1. triclinic C18H14O (No. 2): r2SCAN+rVV10 conduction-band effective mass 10.00 mₑ
2. orthorhombic ZnCdS2 (No. 31): r2SCAN conduction-band effective mass 0.19 mₑ
3. monoclinic WF5 (No. 15): r2SCAN+U+rVV10 conduction-band effective mass 5.10 mₑ
4. Li3Y(BO3)2 (P21/c): r2SCAN conduction-band effective mass 0.67 mₑ
5. trigonal MnF3 (No. 150): r2SCAN+U conduction-band effective mass 2.70 mₑ
6. hexagonal ZnNa6O4 (No. 186): r2SCAN conduction-band effective mass 0.35 mₑ
7. trigonal HfLiKCl6 (No. 163): r2SCAN+rVV10 conduction-band effective mass 17.00 mₑ
8. triclinic Cu7KS4 (No. 1): r2SCAN conduction-band effective mass 0.39 mₑ